Simulation summary

According to PBEsol, volume self-diffusion in copper (remark: the same calculation in r2SCAN missed its lab check) has a total activation energy for diffusion of 2.07 eV.

At the PBEsol level, diffusive transport of boron along the Σ3[1$\bar{1}$0](111) symmetric tilt GB in molybdenum (bcc) (remark: the same calculation in r2SCAN missed its lab check) shows a sum of migration energy along [1$\bar{1}$0] and any defect formation energy of 1.98 eV, a sum of migration energy along [11$\bar{2}$] and any defect formation energy of 2.02 eV, an activation energy difference relative to bulk diffusion, along the easiest direction of 0.75 eV and an activation energy in the easiest direction minus the bulk value, plus the segregation energy of -2.04 eV.

According to r2SCAN, C diffusion along the Σ5 (001) twist grain boundary in fcc Rh (remark: this method missed its lab check) has a sum of migration energy along [310] and any defect formation energy of 1.19 eV.